First-principles data

At the DFT-r2SCAN level, Mg3B7O13F (space group R3c) (at 600 K) shows a median MFP of heat-carrying phonons of 36 nm, a median speed of heat-carrying phonons of 5.4 km/s and a median phonon scattering time for heat-carrying modes of 6.3 ps.

At the DFT-r2SCAN level, monoclinic Sr2Pd3O8 (space group C2/m, #12) (evaluated at temperature T = 600 K) shows a median MFP of heat-carrying phonons of 31 nm, a median speed of heat-carrying phonons of 2.8 km/s and a median phonon scattering time for heat-carrying modes of 9.1 ps.

According to r2SCAN+rVV10, tetragonal KMnBi (space group P4/nmm, #129) (evaluated at temperature T = 300 K) has a median MFP of heat-carrying phonons of 43 nm, a median speed of heat-carrying phonons of 1.5 km/s and a median phonon scattering time for heat-carrying modes of 27 ps.

At the r2SCAN+rVV10 level, Bi3SbTe6 (space group R-3m) (at 300 K) shows a median MFP of heat-carrying phonons of 32 nm, a median speed of heat-carrying phonons of 1.3 km/s and a median phonon scattering time for heat-carrying modes of 23 ps.

At the r2SCAN+rVV10 level, Sr2SnSbAs (space group P21/m) (at 300 K) shows a median MFP of heat-carrying phonons of 28 nm, a median speed of heat-carrying phonons of 1.6 km/s and a median phonon scattering time for heat-carrying modes of 16 ps.

At the r2SCAN+U level, Ba4Mn3O10 (space group Cmce) (at 600 K) shows a median MFP of heat-carrying phonons of 10 nm, a median speed of heat-carrying phonons of 2.6 km/s and a median phonon scattering time for heat-carrying modes of 4.0 ps.

According to r2SCAN+rVV10, CuZn2GaTe4 (space group I-42m) (at 600 K) has a median MFP of heat-carrying phonons of 85 nm, a median speed of heat-carrying phonons of 2.1 km/s and a median phonon scattering time for heat-carrying modes of 40 ps.

At the DFT-r2SCAN level, orthorhombic LiCaVO4 (space group Cmcm, #63) (evaluated at temperature T = 300 K) shows a median MFP of heat-carrying phonons of 21 nm, a median speed of heat-carrying phonons of 3.3 km/s and a median phonon scattering time for heat-carrying modes of 5.6 ps.

According to DFT-r2SCAN, rhombohedral CdGa4As4Se (space group R3m, #160) (evaluated at temperature T = 300 K) has a median MFP of heat-carrying phonons of 58 nm, a median speed of heat-carrying phonons of 2.1 km/s and a median phonon scattering time for heat-carrying modes of 28 ps.

At the DFT-r2SCAN level, tetragonal Mo5Ge3 (space group I4/mcm, #140) (evaluated at temperature T = 300 K) shows a median MFP of heat-carrying phonons of 27 nm, a median speed of heat-carrying phonons of 2.9 km/s and a median phonon scattering time for heat-carrying modes of 8.8 ps.

At the r2SCAN+rVV10 level, AlPS4 (space group P-42c) (at 600 K) shows a median MFP of heat-carrying phonons of 6.3 nm, a median speed of heat-carrying phonons of 3.9 km/s and a median phonon scattering time for heat-carrying modes of 1.4 ps.

According to r2SCAN+rVV10, In2AsP (space group I-42d) (at 600 K) has a median MFP of heat-carrying phonons of 360 nm, a median speed of heat-carrying phonons of 2.3 km/s and a median phonon scattering time for heat-carrying modes of 160 ps.

At the DFT-r2SCAN level, cubic PbZr3O4F6 (space group Fm-3m, #225) (evaluated at temperature T = 300 K) shows a median MFP of heat-carrying phonons of 6.5 nm, a median speed of heat-carrying phonons of 2.3 km/s and a median phonon scattering time for heat-carrying modes of 2.5 ps.

According to r2SCAN+rVV10, monoclinic Ba5CrN5 (space group C2/m, #12) (evaluated at temperature T = 600 K) has a median MFP of heat-carrying phonons of 31 nm, a median speed of heat-carrying phonons of 2.1 km/s and a median phonon scattering time for heat-carrying modes of 12 ps.

At the r2SCAN+U level, cubic Mn15O20Br6 (space group Fm-3m, #225) (evaluated at temperature T = 300 K) (remark: These force constants put the top of the spectrum at 667 cm⁻¹, where frozen waves give 708, so the fit is doubtful) shows a median MFP of heat-carrying phonons of 70 nm, a median speed of heat-carrying phonons of 3.2 km/s and a median phonon scattering time for heat-carrying modes of 23 ps.

According to r2SCAN+rVV10, tetragonal Ba3Sc2S6 (space group I4/mmm, #139) (evaluated at temperature T = 300 K) has a median MFP of heat-carrying phonons of 6.0 nm, a median speed of heat-carrying phonons of 2.5 km/s and a median phonon scattering time for heat-carrying modes of 1.9 ps.